Task: estimate the hybrid DFT (HSE06) result for a neutral Vac(Ge) center (4-fold site) in Sr2Au4Ge3As [P-4m2] (30-atom supercell).
Answer: near-Fermi-level density of states (DOS, window half-width ≈ 0.4 eV) 0.331 states/eV per atom

Q: What does r2SCAN+SOC give for Sc3CAs [Cmcm]?
A: The near-Fermi-level density of states (DOS, window half-width ≈ 0.4 eV) is 0.664 states/eV per atom.

Task: estimate the DFT (r2SCAN) result for a neutral Al vacancy in Ti4AlGeC2 [P-6m2] (32-atom cell).
Answer: near-Fermi-level density of states (DOS, window half-width ≈ 0.4 eV) 0.490 states/eV per atom

Task: estimate the MS1 result for Ta4Mo4Si4BC11 [P3m1].
Answer: near-Fermi-level density of states (DOS, window half-width ≈ 0.4 eV) 0.414 states/eV per atom

Task: estimate the DFT (PBEsol) result for a Bi(Se) center (next to 1 Sn and 2 Ta) in a sheet of TaSnSSe3 (4.17% Bi substitution).
Answer: near-Fermi-level density of states (DOS, window half-width ≈ 0.4 eV) 0.310 states/eV per atom

Q: What does hybrid DFT (HSE06) give for a neutral Pd vacancy (site 1 of 3) in Sr2Pd4AuGa3 [P-4m2] (30-atom cell)?
A: The near-Fermi-level density of states (DOS, window half-width ≈ 0.4 eV) is 0.377 states/eV per atom.

Q: What does rev-vdW-DF2 give for CV2 [P-3m1]?
A: The near-Fermi-level density of states (DOS, window half-width ≈ 0.4 eV) is 0.640 states/eV per atom.

Q: What does WC give for Hf6TiMoC6N2 [Imm2]?
A: The near-Fermi-level density of states (DOS, window half-width ≈ 0.4 eV) is 0.303 states/eV per atom.

Q: What does hybrid DFT (HSE06) give for a neutral Vac(Si) center (site 2 of 2) in NpSi3 [P4/mmm] (32-atom supercell)?
A: The near-Fermi-level density of states (DOS, window half-width ≈ 0.4 eV) is 0.405 states/eV per atom, the spin polarisation near the Fermi level is -1.00 % and the largest local spin magnetic moment μ_spin is 3.182 Bohr magnetons.

Q: What does BLYP give for a neutral Cr(i) center in CrPd5P [P4/mmm] (28-atom supercell)?
A: The near-Fermi-level density of states (DOS, window half-width ≈ 0.4 eV) is 0.660 states/eV per atom, the spin polarisation near the Fermi level is 65.39 %, the total spin magnetic moment of the cell is 18.05 Bohr magnetons and the largest local spin magnetic moment μ_spin is 3.257 Bohr magnetons.

Task: estimate the DFT (PBEsol) result for a Sb(Bi) center in Ti6NbBi [Amm2] (substituted fraction x = 1/4).
Answer: near-Fermi-level density of states (DOS, window half-width ≈ 0.4 eV) 1.231 states/eV per atom

Task: estimate the r2SCAN+SOC result for Ba2Ti5O9 [P4/mmm].
Answer: near-Fermi-level density of states (DOS, window half-width ≈ 0.4 eV) 0.342 states/eV per atom